Computed values

| formula | symmetry | method | ⟨dNN⟩ (Cu site, 12-fold coordination) [Å] |
|---|---|---|---|
| TaCu | P21/m | DFT-r2SCAN | 2.775 |